crystal & symmetry & system & method & remark & result \\
\hline
RuO2 & P42/mnm & cleavage on the (100) plane, rutile-type structure, cut between atomic planes 0.50 Å apart, with O outermost on both sides & PBEsol on rescaled r2SCAN geometries & not checked against measurements; alternating moments, which are left out, would lower it & rigid W_sep (both faces together, unrelaxed) 4.14 J m-2; ideal cleavage strength (rigid separation, estimated at the opening where the r2SCAN stress peaks) 36.8 GPa \\
LiF & Fm-3m & (111)[11-2] shear loading, all other σij = 0 & r²SCAN & past the first instability in r2SCAN & elastic strain energy per atom at a shear strain of 21% 56.0 meV per atom; elastic strain energy per atom at a shear strain of 24.5% 73.9 meV per atom; elastic strain energy per atom at a shear strain of 28% 93.2 meV per atom; elastic strain energy per atom at a shear strain of 31.5% 113.2 meV per atom; elastic strain energy per atom at a shear strain of 35% 134.1 meV per atom; elastic strain energy per atom at a shear strain of 38.5% 155.4 meV per atom \\
alpha-quartz SiO2 & P3221 & magnesium-sulfur pair (Mg_Si–S_O), charge +1, spin 1/2, about C1 symmetry, nucleus: O with 2 Si at 1.62 Å, 2.95 Å from the atom with the most spin & HSE06 & this charge is never the stable one & ¹⁷O isotropic hyperfine coupling constant -9.14 MHz; uniaxial hyperfine constant b of the oxygen-17 nucleus (A∥ = a + 2b) -2.68 MHz; nuclear quadrupole coupling constant of ¹⁷O -5.49 MHz; EFG asymmetry (Vxx − Vyy)/Vzz 0.21; N↑ − N↓ in the atom's Voronoi cell 0.020 electrons; PAW-sphere s spin population of the atom 0.001 electrons \\
MgO & Fm-3m & Li on Mg's site next to a vacancy of O, charge -1 & r²SCAN & such values missed their lab check & initial-state contribution to the O 1s XPS binding-energy shift from the pristine crystal, averaged over 4 atoms 2.4 Å from the defect centre -0.74 eV; initial-state O 1s core-level binding energy shift relative to the pristine crystal for an atom 3.2 Å from the defect center -0.72 eV \\